According to r2SCAN+U, V7IrO16 (Cmmm) has a theoretical density of 5.59 g cm⁻³, a ΔE vs. competing phases of 18 meV per atom and a DOS at the Fermi level of 0.09 per eV per atom.
According to r²SCAN, Tl2Sb2O(PO4)2 (P21212) has a theoretical density of 5.31 g cm⁻³, a ΔE vs. competing phases of 27 meV per atom and a cohesion energy of 4.58 eV/atom.
At the r2SCAN+rVV10 level, SnCdRbCsTe4 (P-42c) shows a theoretical density of 5.34 g cm⁻³, a ΔE vs. competing phases of 1 meV per atom and a cohesion energy of 2.86 eV/atom.
According to r²SCAN, Nb3Ta2Cs5O10F10 (Cm) has a theoretical density of 5.17 g cm⁻³, a ΔE vs. competing phases of 8 meV per atom and a cohesion energy of 5.70 eV/atom.
According to r2SCAN+rVV10, TlBO2 (thallium metaborate) (R-3) has a theoretical density of 6.56 g cm⁻³, a ΔE vs. competing phases of 33 meV per atom and a cohesion energy of 5.54 eV/atom.
At the r2SCAN+U level, WAl2O6 (P4_2/mnm) shows a theoretical density of 6.40 g cm⁻³ and a ΔE vs. competing phases of 4 meV per atom.
According to r²SCAN, Os4Hf3Sc (Im-3m) has a theoretical density of 16.49 g cm⁻³, a ΔE vs. competing phases of -2 meV per atom, a cohesion energy of 7.67 eV/atom and a DOS at the Fermi level of 0.24 per eV per atom.
According to r²SCAN, Bi2P3N7 (P-42_1m) has a theoretical density of 6.92 g cm⁻³, a ΔE vs. competing phases of 47 meV per atom and a cohesion energy of 4.26 eV/atom.
According to r2SCAN+rVV10, Sn2AlNb5 (I4/mcm) has a theoretical density of 8.24 g cm⁻³, a ΔE vs. competing phases of -29 meV per atom, a cohesion energy of 5.84 eV/atom and a DOS at the Fermi level of 0.56 per eV per atom.
According to r²SCAN, tetragonal ZrOS (P4/nmm) has a theoretical density of 5.60 g cm⁻³, a ΔE vs. competing phases of 29 meV per atom and a cohesion energy of 6.60 eV/atom. As measured, ZrOS (phase not stated) has a density of 4.87 g/cm³.
According to r²SCAN, Au3Pt (P6_3/mmc) has a theoretical density of 19.26 g cm⁻³, a ΔE vs. competing phases of 49 meV per atom, a cohesion energy of 3.94 eV/atom and a DOS at the Fermi level of 0.33 per eV per atom.
At the r²SCAN level, SrV2O6 (strontium metavanadate) (Pnma) shows a theoretical density of 4.22 g cm⁻³, a ΔE vs. competing phases of -3 meV per atom and a cohesion energy of 5.95 eV/atom.
According to r²SCAN, In4ZnMgGe2P8 (P-42m) has a theoretical density of 4.19 g cm⁻³, a ΔE vs. competing phases of 23 meV per atom and a cohesion energy of 3.32 eV/atom.
At the r2SCAN+rVV10 level, AgOs3B2 (P-6m2) shows a theoretical density of 16.05 g cm⁻³, a ΔE vs. competing phases of 259 meV per atom, a cohesion energy of 6.84 eV/atom and a DOS at the Fermi level of 0.49 per eV per atom.
At the r²SCAN level, LiNa2K3AsP17 (P1) shows a theoretical density of 2.07 g cm⁻³, a ΔE vs. competing phases of 19 meV per atom and a cohesion energy of 3.16 eV/atom.
According to r2SCAN+rVV10, ilmenite-type zinc metastannate (R-3) has a theoretical density of 6.83 g cm⁻³, a ΔE vs. competing phases of 47 meV per atom and a cohesion energy of 4.53 eV/atom.
According to r²SCAN, Sc4TiN5 (I4/m) has a theoretical density of 4.54 g cm⁻³, a ΔE vs. competing phases of 7 meV per atom, a cohesion energy of 6.60 eV/atom and a DOS at the Fermi level of 0.18 per eV per atom.
At the r²SCAN level, Ga2Sr3Ge4 (P31m) shows a theoretical density of 5.08 g cm⁻³, a ΔE vs. competing phases of 22 meV per atom, a cohesion energy of 3.55 eV/atom and a DOS at the Fermi level of 0.33 per eV per atom.
According to r2SCAN+rVV10, Ge3Te2S6 (Cccm) has a theoretical density of 3.53 g cm⁻³, a ΔE vs. competing phases of 74 meV per atom, a cohesion energy of 3.49 eV/atom and a DOS at the Fermi level of 0.10 per eV per atom.
At the r2SCAN+U level, Na3CaFe2P3O12 (C2/c) shows a theoretical density of 3.32 g cm⁻³ and a ΔE vs. competing phases of 39 meV per atom.
At the r²SCAN level, Ni3MgO6 (Cmmm) shows a theoretical density of 5.41 g cm⁻³, a ΔE vs. competing phases of 37 meV per atom and a cohesion energy of 4.66 eV/atom.
According to r²SCAN, CoAsTe (P2_13) has a theoretical density of 8.08 g cm⁻³, a ΔE vs. competing phases of 33 meV per atom and a cohesion energy of 3.48 eV/atom.
According to r²SCAN, Be2SeS (I-42d) has a theoretical density of 3.40 g cm⁻³, a ΔE vs. competing phases of 10 meV per atom and a cohesion energy of 4.34 eV/atom.
According to r²SCAN, Ba2MoO5 (P4mm) has a theoretical density of 5.27 g cm⁻³, a ΔE vs. competing phases of 90 meV per atom and a cohesion energy of 5.72 eV/atom.
According to r²SCAN, TlCuHfS3 (P21/m) has a theoretical density of 6.70 g cm⁻³, a ΔE vs. competing phases of 10 meV per atom and a cohesion energy of 4.70 eV/atom.
At the r2SCAN+rVV10 level, HgSbAs (R3m) shows a theoretical density of 7.66 g cm⁻³, a ΔE vs. competing phases of 75 meV per atom, a cohesion energy of 2.13 eV/atom and a DOS at the Fermi level of 0.18 per eV per atom.
According to r²SCAN, RuTl4F6 (R-3c) has a theoretical density of 8.30 g cm⁻³, a ΔE vs. competing phases of 129 meV per atom and a cohesion energy of 3.55 eV/atom.
According to r²SCAN, Ru2Si (I4/mmm) has a theoretical density of 9.92 g cm⁻³, a ΔE vs. competing phases of 69 meV per atom, a cohesion energy of 6.12 eV/atom and a DOS at the Fermi level of 0.84 per eV per atom. When Ru2Si (orthorhombic, Pnma) is measured, the density is 9.75 g/cm³.
At the r2SCAN+rVV10 level, LiLa3Y3Al3Se14 (P1) shows a theoretical density of 5.33 g cm⁻³, a ΔE vs. competing phases of 11 meV per atom and a cohesion energy of 5.03 eV/atom.
According to r2SCAN+rVV10, InPSe2S2 (P-4) has a theoretical density of 3.93 g cm⁻³, a ΔE vs. competing phases of 26 meV per atom and a cohesion energy of 3.37 eV/atom.
According to r2SCAN+rVV10, NdOF (neodymium oxyfluoride) (Pnma) has a theoretical density of 7.23 g cm⁻³ and a ΔE vs. competing phases of 19 meV per atom. When NdOF (phase not stated) is measured, the density is 6.69 g/cm³.
At the r²SCAN level, NbCaN2 (R-3m) shows a theoretical density of 5.52 g cm⁻³, a ΔE vs. competing phases of 24 meV per atom and a DOS at the Fermi level of 0.41 per eV per atom.